Calculated properties

1. O adsorbed on monolayer Ru on Pt(111) after exposure to 7 L of O₂ at 600 K: kinetic Monte Carlo on r2SCAN (VASP) oxygen surface coverage 0.20 ML
2. O adsorbed on monolayer Mo on W(110) after exposure to 30 L of O₂ at 200 K: kinetic Monte Carlo on r2SCAN (VASP) oxygen surface coverage 0.60 ML
3. oxygen on Pt(111), after 1000 L of O2 at 450 K: kinetic Monte Carlo on the mean of r2SCAN and BEEF-vdW (remark: a saddle wasn't confirmed) oxygen surface coverage 0.09 ML
4. oxygen on Os(0001), after 3 L of O2 at 350 K: kinetic Monte Carlo on the mean of r2SCAN and BEEF-vdW oxygen surface coverage 0.29 ML
5. O/Ir(111) after exposure to 30 L of O₂ at 200 K: kinetic Monte Carlo on BEEF-vdW (VASP) oxygen surface coverage 0.51 ML
6. oxygen on Ru(0001), after 30 L of O2 at 400 K: kinetic Monte Carlo on BEEF-vdW (VASP) oxygen surface coverage 0.72 ML
7. oxygen on Rh(111) at -2% strain, after 5 L of O2 at 390 K: kinetic Monte Carlo on BEEF-vdW (VASP) oxygen surface coverage 0.33 ML
8. O adsorbed on monolayer Rh on Pt(111) after exposure to 3 L of O₂ at 600 K: kinetic Monte Carlo on the mean of r2SCAN and BEEF-vdW oxygen surface coverage 0.20 ML
9. O adsorbed on monolayer Pd on Pt(111) after exposure to 1 L of O₂ at 450 K: kinetic Monte Carlo on r2SCAN (VASP) oxygen surface coverage 0.03 ML
10. oxygen on a monolayer of Pd on Au(111), after 300 L of O2 at 600 K: kinetic Monte Carlo on r2SCAN (VASP) oxygen surface coverage 0.24 ML
11. O/Co(0001) after exposure to 100 L of O₂ at 250 K: kinetic Monte Carlo on BEEF-vdW (Quantum ESPRESSO, lattice side: 18, runs: 8) oxygen surface coverage 0.33 ML
12. O/W(110) after exposure to 30 L of O₂ at 200 K: kinetic Monte Carlo on the mean of r2SCAN and BEEF-vdW oxygen surface coverage 0.97 ML
13. oxygen on Nb(110), after 300 L of O2 at 600 K: kinetic Monte Carlo on PET-MAD (a learned potential) oxygen surface coverage 0.96 ML
14. O adsorbed on monolayer Ru on Re(0001) after exposure to 30 L of O₂ at 400 K: kinetic Monte Carlo on BEEF-vdW (VASP) oxygen surface coverage 0.55 ML
15. O adsorbed on monolayer Rh on Ir(111) after exposure to 100 L of O₂ at 600 K: kinetic Monte Carlo on r2SCAN (VASP) oxygen surface coverage 0.49 ML
16. O adsorbed on monolayer Rh on Ru(0001) after exposure to 10 L of O₂ at 450 K: kinetic Monte Carlo on PET-MAD (a learned potential) oxygen surface coverage 0.64 ML